First-principles data

La6CuAuGa4 (space group I4/mmm)
functional: DFT-PBEsol
density of states within about 0.4 eV of the Fermi level: 0.836 states/eV per atom
shear modulus (Hill average): 16.82 GPa
Young's modulus (Hill average): 46.13 GPa
highest zone-centre vibration of the computed cell: 158.9 cm⁻¹
energy of mixing from La3AuGa2 and La3CuGa2 in the P4/mmm structure: 4.924 meV/atom
Poisson's ratio (Hill average): 0.371

Ga3AlPBi3 (space group Pmm2)
functional: hybrid DFT (HSE06)
density of states within about 0.4 eV of the Fermi level: 0.028 states/eV per atom

Nb3CON (space group Imm2)
functional: HISS
density of states within about 0.4 eV of the Fermi level: 0.101 states/eV per atom
highest zone-centre vibration of the computed cell: 754.2 cm⁻¹

Ca2EuLa3Zn3In3 (space group Imm2)
functional: HSE12s
density of states within about 0.4 eV of the Fermi level: 0.481 states/eV per atom
spin polarisation near the Fermi level: 6.10 %
largest spin moment on one atom: 7.057 μB
energy of mixing from CaLaZnIn and EuLaZnIn in the F-43m structure: 2.109 meV/atom

TiMnGa2 (space group P4/mmm)
functional: DFT (LDA)
density of states within about 0.4 eV of the Fermi level: 0.679 states/eV per atom
spin polarisation near the Fermi level: -2.18 %
largest spin moment on one atom: 2.723 μB

Ti4Ta4CrMo (space group P-1)
functional: optPBE-vdW
density of states within about 0.4 eV of the Fermi level: 1.331 states/eV per atom
energy of mixing from Ti2Ta2Mo and Ti2Ta2Cr in the C2/m structure: 5.502 meV/atom

NbSn2PtSe8 (space group P2/m)
functional: r2SCAN+D3(BJ)
density of states within about 0.4 eV of the Fermi level: 0.296 states/eV per atom

Hf2ZrN2 (space group C2/m)
functional: WC
density of states within about 0.4 eV of the Fermi level: 0.432 states/eV per atom

Pt4Zn6LiAu (space group I4/mmm)
functional: DFT-PBEsol
density of states within about 0.4 eV of the Fermi level: 0.222 states/eV per atom
shear modulus (Hill average): 58.50 GPa
Young's modulus (Hill average): 155.6 GPa
elastic constant C11: 224.4 GPa
elastic constant C12: 108.8 GPa
elastic constant C13: 133.0 GPa

La3YAl8 (space group P3m1)
functional: LDA (VWN)
density of states within about 0.4 eV of the Fermi level: 0.620 states/eV per atom

MgIn3 (space group Fmmm)
functional: DFT-PBEsol
density of states within about 0.4 eV of the Fermi level: 0.409 states/eV per atom
highest zone-centre vibration of the computed cell: 170.7 cm⁻¹

Mn2NiPt9 (space group P-3m1)
functional: AM05
density of states within about 0.4 eV of the Fermi level: 1.105 states/eV per atom
spin polarisation near the Fermi level: 1.30 %
largest spin moment on one atom: 3.645 μB

Ca2Sn3As (space group Cm)
functional: hybrid DFT (HSE06)
density of states within about 0.4 eV of the Fermi level: 0.328 states/eV per atom
energy of mixing from CaSn2 and CaAs2 in the Cmcm structure: -4.060 meV/atom

Ag2Pd2Al3 (space group Imm2)
functional: LDA (VWN)
density of states within about 0.4 eV of the Fermi level: 0.317 states/eV per atom

NiIn2 (space group Fm-3m)
functional: DFT-PBEsol
remark: doubtful
density of states within about 0.4 eV of the Fermi level: 0.408 states/eV per atom

Rh3ZnGa2 (space group P4/mmm)
functional: optB88-vdW
density of states within about 0.4 eV of the Fermi level: 0.241 states/eV per atom

cubic perovskite SrFeO3 (space group Pm-3m)
functional: MS-PBEl
density of states within about 0.4 eV of the Fermi level: 0.208 states/eV per atom
spin polarisation near the Fermi level: -15.97 %
largest spin moment on one atom: 3.160 μB
experiment: ordered moment = 2.7 μB (cubic perovskite, for Fe, 77 K, stoichiometric, helical order)

Co4AlSi3 (space group Im-3m)
functional: r2SCAN+rVV10
density of states within about 0.4 eV of the Fermi level: 0.157 states/eV per atom
spin polarisation near the Fermi level: 48.85 %
largest spin moment on one atom: 0.879 μB
energy of mixing from CoSi and CoAl in the Pm-3m structure: -77.08 meV/atom

Ti4V2CN5 (space group P3m1)
functional: DFT-PBEsol
density of states within about 0.4 eV of the Fermi level: 0.431 states/eV per atom
shear modulus (Hill average): 166.8 GPa
Young's modulus (Hill average): 422.6 GPa
elastic constant C11: 567.0 GPa
elastic constant C12: 178.3 GPa
elastic constant C13: 139.3 GPa

TaSe2 (space group P-6m2), biaxial ε∥ = -3%, (0001) plane
functional: r2SCAN+D3(BJ)
density of states within about 0.4 eV of the Fermi level: 0.612 states/eV per atom
energy relative to the unstrained cell: 29.38 meV/atom
mean in-plane stress, positive in tension: -7.423 GPa

VMoPt4 (space group Pmmm)
functional: DFT-PBEsol
density of states within about 0.4 eV of the Fermi level: 0.653 states/eV per atom

Nb5Ge (space group P2/m)
functional: r2SCAN+SOC
density of states within about 0.4 eV of the Fermi level: 0.794 states/eV per atom

Zr3S2 (space group I4/mmm)
functional: TASK
density of states within about 0.4 eV of the Fermi level: 0.398 states/eV per atom

Nb9Fe2Ru (space group C2/m), biaxial ε∥ = +1%, (001) plane
functional: DFT (r2SCAN)
density of states within about 0.4 eV of the Fermi level: 0.693 states/eV per atom
energy relative to the unstrained cell: 2.944 meV/atom
mean in-plane stress, positive in tension: 2.869 GPa

Zr2Ag2AlGa (space group P-6m2)
functional: mBEEF
density of states within about 0.4 eV of the Fermi level: 0.602 states/eV per atom

Y4CuIr3 (space group Im-3m)
functional: DFT (LDA)
density of states within about 0.4 eV of the Fermi level: 0.488 states/eV per atom
energy of mixing from YIr and YCu in the Pm-3m structure: -30.27 meV/atom

Hf3ZrRu4Sb4 (space group P-43m)
functional: r2SCAN+SOC
density of states within about 0.4 eV of the Fermi level: 1.014 states/eV per atom
energy of mixing from HfRuSb and ZrRuSb in the F-43m structure: -0.296 meV/atom

Cu4Ag (space group C2/m)
functional: r2SCAN+rVV10+SOC
density of states within about 0.4 eV of the Fermi level: 0.286 states/eV per atom

Ca5NbO6 (space group C2/m), -1.2% uniaxial strain along [100]
functional: HLE17
density of states within about 0.4 eV of the Fermi level: 0.545 states/eV per atom

CdSi (space group Pnma), cell parameters taken from MgSi
functional: r2SCAN-L
density of states within about 0.4 eV of the Fermi level: 0.254 states/eV per atom

YScC (space group P2/m)
functional: hybrid DFT (HSE06)
density of states within about 0.4 eV of the Fermi level: 0.464 states/eV per atom
highest zone-centre vibration of the computed cell: 554.3 cm⁻¹
energy of mixing from Y2C and Sc2C in the R-3m structure: 26.31 meV/atom

Ce4Mn4SiGe3 (space group I4mm)
functional: HSEsol
density of states within about 0.4 eV of the Fermi level: 0.724 states/eV per atom
energy of mixing from CeMnSi and CeMnGe in the P4/nmm structure: 1.003 meV/atom